Within r2SCAN, for the best-conducting or the mean polarisation, ZrNb<sub>2</sub>C<sub>3</sub> in P-3m1, no. 164 (remark: above a zero of ε1 at 1.97 eV that is too damped to count) is found to have an E<sub>pl</sub> of the lowest plasmon mode (best-conducting or average polarization) of 17.65 eV.

BaCuSn<sub>2</sub> in Cmcm, no. 63 was studied in r2SCAN+rVV10, for the best-conducting or the mean polarisation (remark: above a zero of ε1 at 2.35 eV that is too damped to count), where its E<sub>pl</sub> of the lowest plasmon mode (best-conducting or average polarization) equals 11.43 eV.

Nb2AuAl3 in P63/mmc was studied in r2SCAN, for the best-conducting or the mean polarisation (remark: above a zero of ε1 at 0.44 eV that is too damped to count), where its E<sub>pl</sub> of the lowest plasmon mode (best-conducting or average polarization) equals 19.03 eV.

CaLa2Sb2 in I4/mmm was studied in r2SCAN+rVV10, for the best-conducting or the mean polarisation (remark: above a zero of ε1 at 0.92 eV that is too damped to count), where its E<sub>pl</sub> of the lowest plasmon mode (best-conducting or average polarization) equals 13.09 eV.

CaPdBi in Pnma was studied in r2SCAN+rVV10, for the best-conducting or the mean polarisation (remark: above a zero of ε1 at 1.60 eV that is too damped to count), where its E<sub>pl</sub> of the lowest plasmon mode (best-conducting or average polarization) equals 11.60 eV.

BaZr<sub>4</sub>S<sub>8</sub> in R-3m, no. 166 was studied in r2SCAN, for the best-conducting or the mean polarisation, where its E<sub>pl</sub> of the lowest plasmon mode (best-conducting or average polarization) equals 1.33 eV.

Within r2SCAN+rVV10, for the best-conducting or the mean polarisation, Hf<sub>4</sub>CO in P2<sub>1</sub>/c, no. 14 (remark: above a zero of ε1 at 2.04 eV that is too damped to count) is found to have an E<sub>pl</sub> of the lowest plasmon mode (best-conducting or average polarization) of 17.16 eV.

Ni3Te2 in P21/m was studied in r2SCAN+rVV10, for the best-conducting or the mean polarisation (remark: above a zero of ε1 at 2.59 eV that is too damped to count), where its E<sub>pl</sub> of the lowest plasmon mode (best-conducting or average polarization) equals 17.45 eV.

Fe13Si2 in P-1 was studied in r2SCAN, for the best-conducting or the mean polarisation (remark: above a zero of ε1 at 6.79 eV that is too damped to count), where its E<sub>pl</sub> of the lowest plasmon mode (best-conducting or average polarization) equals 17.74 eV.

Within PBEsol, for the best-conducting or the mean polarisation, CaAuP in P6<sub>3</sub>/mmc, no. 194 (wavelength: 633, thickness: 10) (remark: above a zero of ε1 at 0.28 eV that is too damped to count) is found to have an E<sub>pl</sub> of the lowest plasmon mode (best-conducting or average polarization) of 14.01 eV.

Mg<sub>5</sub>Ga<sub>2</sub> (pentamagnesium digallide) in Ibam, no. 72 (wavelength: 633, thickness: 10) was studied in r2SCAN, for the best-conducting or the mean polarisation (remark: above a zero of ε1 at 0.98 eV that is too damped to count), where its E<sub>pl</sub> of the lowest plasmon mode (best-conducting or average polarization) equals 12.59 eV.

Within r2SCAN, for the best-conducting or the mean polarisation, Hf<sub>9</sub>Cr<sub>4</sub>Fe in P6<sub>3</sub>/mmc, no. 194 (remark: above a zero of ε1 at 0.30 eV that is too damped to count) is found to have an E<sub>pl</sub> of the lowest plasmon mode (best-conducting or average polarization) of 17.90 eV.

Ti6CSe2 in P-62m was studied in r2SCAN, for the best-conducting or the mean polarisation (remark: above a zero of ε1 at 0.69 eV that is too damped to count), where its E<sub>pl</sub> of the lowest plasmon mode (best-conducting or average polarization) equals 11.21 eV.

Within r2SCAN, for the best-conducting or the mean polarisation, Co<sub>2</sub>Ge (dicobalt germanide) in Pnma, no. 62 (remark: above a zero of ε1 at 1.22 eV that is too damped to count) is found to have an E<sub>pl</sub> of the lowest plasmon mode (best-conducting or average polarization) of 21.42 eV.

Within r2SCAN, for the best-conducting or the mean polarisation, Cr23C6-type Ni<sub>20</sub>Al<sub>3</sub>B<sub>6</sub> (remark: above a zero of ε1 at 0.40 eV that is too damped to count) is found to have an E<sub>pl</sub> of the lowest plasmon mode (best-conducting or average polarization) of 12.75 eV.

Within r2SCAN, for the best-conducting or the mean polarisation, ordered Mg<sub>1.5</sub>Zn<sub>0.5</sub>Au in P-3m1, no. 164 is found to have an E<sub>pl</sub> of the lowest plasmon mode (best-conducting or average polarization) of 9.12 eV.

Zr<sub>6</sub>N<sub>5</sub> in C2/m, no. 12 was studied in r2SCAN, for the best-conducting or the mean polarisation (remark: above a zero of ε1 at 3.88 eV that is too damped to count), where its E<sub>pl</sub> of the lowest plasmon mode (best-conducting or average polarization) equals 15.23 eV.

Within r2SCAN, for the best-conducting or the mean polarisation, Ba2Ag3In in Cm (remark: above a zero of ε1 at 0.61 eV that is too damped to count) is found to have an E<sub>pl</sub> of the lowest plasmon mode (best-conducting or average polarization) of 7.94 eV.

Hf4NbN4 in I4/m was studied in r2SCAN, for the best-conducting or the mean polarisation (remark: above a zero of ε1 at 0.62 eV that is too damped to count), where its E<sub>pl</sub> of the lowest plasmon mode (best-conducting or average polarization) equals 19.43 eV.

Within r2SCAN, for the best-conducting or the mean polarisation, niobium tin carbide MAX phase (remark: above a zero of ε1 at 2.01 eV that is too damped to count) is found to have an E<sub>pl</sub> of the lowest plasmon mode (best-conducting or average polarization) of 18.49 eV.

TbSb (terbium monoantimonide) in Fm-3m, no. 225 was studied in r2SCAN, for the best-conducting or the mean polarisation (remark: above a zero of ε1 at 0.55 eV that is too damped to count), where its E<sub>pl</sub> of the lowest plasmon mode (best-conducting or average polarization) equals 15.12 eV.

Zr23S32 in P1 was studied in r2SCAN, for the best-conducting or the mean polarisation (remark: above a zero of ε1 at 0.85 eV that is too damped to count), where its E<sub>pl</sub> of the lowest plasmon mode (best-conducting or average polarization) equals 20.03 eV.

Sn<sub>4</sub>SbTe<sub>7</sub> in P-3m1, no. 164 was studied in r2SCAN+rVV10, for the best-conducting or the mean polarisation (remark: above a zero of ε1 at 1.00 eV that is too damped to count), where its E<sub>pl</sub> of the lowest plasmon mode (best-conducting or average polarization) equals 15.59 eV.

Within r2SCAN, for the best-conducting or the mean polarisation, Cu2MnTe3 in P21/m (remark: above a zero of ε1 at 2.02 eV that is too damped to count) is found to have an E<sub>pl</sub> of the lowest plasmon mode (best-conducting or average polarization) of 16.13 eV.